First-principles data

At the SCAN+rVV10 level, triclinic In4MnMgSe5S3 [P1] (remark: doubtful: it includes the strain energy of another functional's geometry) shows an energy relative to the composition-weighted average of MgMnIn4S8 and MgMnIn4Se8 in their R3m forms of 12.94 meV per atom.